1. trigonal In2Ga2STe3 (P3m1, no. 156): rVV10 heat of formation -0.37 eV atom⁻¹
2. Ti5Cr (P4/mmm): PET-OMat-S (machine-learned potential) heat of formation 0.06 eV atom⁻¹
3. monoclinic Mg3PCl3 (Pm, no. 6): PET-OMat-S (machine-learned potential) heat of formation -1.44 eV atom⁻¹
4. tetragonal ordered Sc0.5In0.5N (P4mm, no. 99): PET-OMat-S (machine-learned potential) heat of formation -0.81 eV atom⁻¹
5. CdZn4S5 (R3m): PET-OMat-S (machine-learned potential) heat of formation -0.77 eV atom⁻¹
6. triclinic Cu2InAlTeSe3 (P1, no. 1): r2SCAN+D3(BJ) (remark: doubtful: it includes the strain energy of another functional's geometry) heat of formation -0.55 eV atom⁻¹
7. BePb3S4 (C2/m): GAM heat of formation -0.37 eV atom⁻¹
8. hexagonal Ti2WCu6 (P6/mmm, no. 191): hybrid DFT (HSE06) (remark: doubtful: it includes the strain energy of another functional's geometry) heat of formation 0.10 eV atom⁻¹